DFT results

| compound | symmetry | theory | remark | formation energy from the elements [eV atom⁻¹] |
|---|---|---|---|---|
| Pt3NiS4 | R3m, #160 | DFT-PBE | doubtful: it includes the strain energy of another functional's geometry | -0.28 |